- O$_{2}$ adsorbate on Ir(100): rev-vdW-DF2 nearest surface Ir distance from adsorbate O 1.95 angstrom, O–O bond distance in the adsorbate 1.40 angstrom